First-principles data

- Al₂In₂Zn₃CdAs₄S₄ (P1, triclinic): DFT (r2SCAN) theoretical density 4.58 g/cm³, signed distance to the hull of all other phases (positive above) 39 meV/atom, cohesive energy 3.24 eV per atom